V4ZnC2As (P-6m2, no. 187); DFT-r2SCAN; imaginary part of the interband dielectric function at 0.5 eV 76; imaginary part of the interband dielectric function at 0.75 eV 51; imaginary part of the interband dielectric function at 1 eV 35; imaginary part of the interband dielectric function at 1.25 eV 33; imaginary part of the interband dielectric function at 1.5 eV 35; imaginary part of the interband dielectric function at 2 eV 20
L10 PdZn; DFT-r2SCAN; imaginary part of the interband dielectric function at 0.5 eV 13; imaginary part of the interband dielectric function at 0.75 eV 11; imaginary part of the interband dielectric function at 1 eV 13; imaginary part of the interband dielectric function at 1.25 eV 12; imaginary part of the interband dielectric function at 1.5 eV 10; imaginary part of the interband dielectric function at 2 eV 9.4